DFT results

zirconium(IV) sulfide (Fd-3m); GW (G0W0@HSE06); computed VBM–CBM gap 1.67 eV; vs observed: ZrS2 (phase not stated): band gap = 1.68 eV (single crystal, 298 K, indirect, E perpendicular to c, optical transmission)
AgLuSi (P-62m); revTPSS; computed VBM–CBM gap 0.00 eV
Ruddlesden–Popper Cr3O10Sr4; PBEsol (remark: not the ground state); computed VBM–CBM gap 0.00 eV
AgCu2 (Cmcm), +3% shear strain between [100] and [010]; PBEsol; computed VBM–CBM gap 0.00 eV
Bi4O8PbSr (Cm), on the lattice of BaSrBi4O8; r2SCAN; computed VBM–CBM gap 2.45 eV
C9H7P3 (P-1), -1% biaxial strain in the (001) plane; DD-RSH-CAM; computed VBM–CBM gap 2.69 eV
AgAu4In6Sr2Y4Zn (Imm2); HSE06; computed VBM–CBM gap 0.00 eV
C6H6N2O2Te (P-1), at 1 GPa; DSH; computed VBM–CBM gap 3.96 eV
AuI4Tl (C2/m); MS2; computed VBM–CBM gap 0.71 eV
CSi2Ti2V2 (Cm); r2SCAN; computed VBM–CBM gap 0.00 eV
BeCd2SSe2 (Cm); r2SCAN; computed VBM–CBM gap 1.78 eV
CrF6Hg (R-3); AM05; computed VBM–CBM gap 0.00 eV
CGaMo2 MAX phase, +1.5% uniaxial strain along [11-20], other dimensions held; PBEsol; computed VBM–CBM gap 0.00 eV; vs observed: unstrained CGaMo2 (MAX phase, P63/mmc): band gap = 0 eV (a metal, no gap)
RbCdCl2Br (P4/mmm), +2% uniaxial strain along [001], other dimensions held; r2SCAN0; computed VBM–CBM gap 3.86 eV
C5H4N2O3S2 (P-1); HSE06+D3; computed VBM–CBM gap 3.25 eV
Li6O6W (R-3), on the lattice of Li6UO6; B1WC; computed VBM–CBM gap 4.84 eV